* ordered SnS$_{1.5}$Se$_{0.5}$ in #156, +1.5% (11-20) biaxial strain: PBE+D3(BJ) strain perpendicular to the (11-20) plane -0.518 %
* Al1 B4 Nb1 in #47, +1.2% (100) biaxial strain: PBE unit-cell edge length a 3.030 angstrom, lattice constant b 3.350 angstrom, lattice parameter c 5.347 angstrom, mass density 4.991 g cm⁻³, mean distance to the closest neighbouring atom 1.974 angstrom, minimum first-shell distance around B 1.736 angstrom
* ordered Si$_{0.5}$Ge$_{0.5}$ in #8: PBEsol minimum first-shell distance around Ge 2.405 angstrom, longest Ge bond length in the first coordination shell 2.459 angstrom
* Au2Cl3 in R-3c: PET-OMAD-S (machine-learned potential) ΔH$_f$ -0.02 eV/atom